DFT results

NaAg2BaTe4 (space group I4mm) by r2SCAN+rVV10 => magnetic moment 0.00 μB/atom
orthorhombic GdMnO3 by PBE => magnetic moment 0.60 μB/atom
Cs2(N3)Br (space group P4/mmm) by r2SCAN+rVV10 => magnetic moment 0.00 μB/atom
K4MgSb2 (space group R-3m) by PBE => magnetic moment 0.00 μB/atom